DFT results

An Al_Si-Au_Si pair in Si (charge +1, spin 1/2, about Cs symmetry, nucleus: Si with 3 Si at 2.34 to 2.36 Å and 1 Al at 2.42 Å, 6.13 Å from the atom with the most spin) was studied in r2SCAN on HSE06 geometries, where its net spin within the atom's Voronoi cell equals 0.039 electrons. Interstitial C in beta-Si3N4 (P63/m) (charge +3, spin 1/2, about Cs symmetry, nucleus: Si with 4 N at 1.70 to 1.86 Å, 2.83 Å from the atom with the most spin, mean of 2 alike) was studied in r2SCAN on HSE06 geometries, where its net spin within the atom's Voronoi cell equals 0.013 electrons. Within DD-PBE0 on HSE06 geometries, the Cu_Hf defect in monoclinic HfO2 (P21/c) (charge +1, spin 1, about C1 symmetry, nucleus: Hf with 7 O at 2.03 to 2.32 Å, 2.32 Å from the atom with the most spin) (remark: a lower, rearranged state exists; the ground state is unsure) is found to have a net spin within the atom's Voronoi cell of -0.015 electrons. Interstitial Fe in α-Al2O3 (R-3c) (charge 0, spin 1, about S6 symmetry, nucleus: O with 4 Al at 1.85 to 2.05 Å and 1 Fe at 2.13 Å, 2.13 Å from the atom with the most spin, mean of 6 alike) was studied in r2SCAN on HSE06 geometries, where its net spin within the atom's Voronoi cell equals 0.023 electrons. An O_C-v_Si pair in 4H-SiC (4H polytype, charge 0, spin 1, on the hexagonal site of C and the quasi-cubic site of Si, about Cs symmetry, nucleus: C with 3 Si at 1.82 to 1.83 Å, 3.3 Å from the atom with the most spin) was studied in r2SCAN on HSE06 geometries, where its net spin within the atom's Voronoi cell equals 0.426 electrons. Within r2SCAN on HSE06 geometries, the Sc_Si defect in α-quartz SiO2 (charge 0, spin 1/2, about C1 symmetry, nucleus: Si with 4 O at 1.59 to 1.67 Å, 1.67 Å from the atom with the most spin) (remark: HSE06, which gave the structure, may spread the hole too far) is found to have a net spin within the atom's Voronoi cell of -0.011 electrons. Within PBEsol on HSE06 geometries, a vacancy of Ga next to a vacancy of P in zinc-blende GaP (F-43m) (charge -1, spin 1/2, about Cs symmetry, nucleus: Ga with 4 P at 2.36 to 2.38 Å, 3.71 Å from the atom with the most spin, mean of 2 alike) (remark: this charge is never the stable one) is found to have a net spin within the atom's Voronoi cell of 0.008 electrons.